Calculated properties

| Formula | Symmetry | System | Theory | Binding energy E<sub>b</sub> of the lowest-energy direct exciton [eV] | RI at 589 nm (incl. excitons) | experimental value |
|---|---|---|---|---|---|---|
| MgO<sub>3</sub>Ti | Cmcm | with the lattice vectors of MgGeO<sub>3</sub> | HSE06+BSE | 0.549 | 2.401 | unstrained MgO3Ti (geikielite (hexagonal), R-3): refractive index 2.19 (mean index) |
| low cristobalite (O<sub>2</sub>Si) | - | ε = +3% along [001], all other strain components zero | HSE06+BSE | 1.287 | 1.516 | unstrained O2Si (low-cristobalite, P41212): refractive index 1.484 (at 589 nm, 298 K, synthetic, mean index, white light, immersion); unstrained O2Si (α-quartz, P3121): exciton binding energy 0.6 eV (single crystal, approximate, absorption edge minus first exciton peak) |